Task: estimate the transition-state theory on r²SCAN+rVV10 result for the etch step (*O)2Si(OH)2 + H2O(g) + H2O(g) → (*O)Si(OH)3 + *OH + H2O(g) (H2O breaking the Si-O back bond, with a second H2O as the proton's relay; once the site has reacted with 1 H2O) on amorphous SiO₂ slab terminated with OH at an areal density of 4.1 nm⁻² (four-coordinate Si site, Si-O = 1.62/1.63/1.63/1.64 Å in the initial state, 1.63 Å bond dissociates, 1.45 nm² periodic cell) (remark: this method missed its lab check on barriers; a higher saddle may lie on the way; one patch of a glass that a learned potential made; one site of one small amorphous model; the surface is metastable, as it has a lower form).
Answer: log10 of the rate constant of crossing the barrier in s⁻¹ (from the adsorbed state, 25 °C) -8.3, log10 of the rate constant of crossing the barrier in s⁻¹ (from the adsorbed state, 250 °C) -0.2 and log10 of the rate constant of crossing the barrier in s⁻¹ (from the adsorbed state, 600 °C) 4.0

Q: What does transition-state theory on HSE06-D3(BJ)//r²SCAN+rVV10 with a CCSD(T) cluster correction give for the reaction SiH2Cl2(g) → SiHCl2* + H* (dissociative adsorption) at the two atoms of one dimer (bare Si and bare Si) on Si(001)-(2×1):H surface, apart from the reacting sites (2.36 nm² slab cell) (remark: r2SCAN+rVV10 missed its lab check on barriers)?
A: The log10 of the rate constant of crossing the barrier in s⁻¹ (from the adsorbed state, 800 °C) is 11.2.